Computed values

diamond cubic elemental silicon, C at a substitutional site next to Sb at a substitutional site, charge 0, spin 1/2, about C3v symmetry, nucleus: Si with 4 Si at 2.34 to 2.36 Å, 6.38 Å from the atom with the most spin, mean of 3 alike / DD-PBE0 on HSE06 geometries (remark: the isotropic part lacks core polarization) / isotropic ²⁹Si hyperfine parameter A$_{iso}$: -9.62 MHz / anisotropic part b of the silicon-29 hyperfine interaction (where A∥ = a + 2b): -0.99 MHz